| Crystal | Symmetry | Case | Functional | Remark | Result | experiment |
|---|---|---|---|---|---|---|
| orthorhombic In2Al2AsSb3 | Pmm2, no. 25 | - | PBE | - | lattice constant a 4.451 Å; lattice constant b 8.950 Å; lattice constant c 6.297 Å | - |
| alpha-quartz GeO2(0001) slab | P3121, no. 152 | 5.6 Å slab | PBEsol | - | calculated band gap 2.2 eV | bulk GeO2 (hexagonal, quartz type, P3121): band gap = 6.6 eV |
| monoclinic Sc5InN6 | P2/m, no. 10 | neutral antisite indium on the scandium sublattice (site 2 of 3), 24-atom cell, chemical potentials of the pure elements | PET-OMat-S (machine-learned potential) | - | formation energy 4.8 eV | - |
| CdTe | P3m1 | - | PBEsol | - | lattice constant a 4.585 Å; lattice constant c 7.520 Å | - |
| GaAl4P5 | Imm2 | (100) surface, 3.9 Å film | LDA | doubtful: it includes the strain energy of another functional's geometry | surface energy 0.9 J/m2 | - |
| tetragonal LaSiGeNbO8 | I-4m2, no. 119 | - | PBEsol | - | static dielectric constant 20 | - |
| Sr3Ca3Hg4 | Amm2 | - | PBEsol | - | density of states within about 0.4 eV of the Fermi level 0.838 states/eV per atom | - |
| monoclinic ordered Na0.5Li0.5Ga4(010) slab | C2/m, no. 12 | 8.4 Å slab | PBEsol | - | mean distance to the nearest neighbour 2.634 Å; distance between the film's outermost nuclei 6.551 Å; shortest distance between two atoms 2.457 Å | - |
| ZrTi3N4 | Cmmm | Bi substituting for Zr, 1 in 4 | PBE | - | substitution energy 8.3 eV | - |
| H2Al2SO3 | - | nanosheet | PBE | doubtful | electron affinity 1.3 eV | - |
| CaZrTe3 | Pnma | - | PBEsol | - | formation energy -1.1 eV/atom | - |
| Pd2Ni3 | - | thin (100)-oriented layer, thickness ≈ 7 Å, indexed as {211} in the underlying cubic cell | PW91 | - | magnetic moment 0.6 μB/atom | - |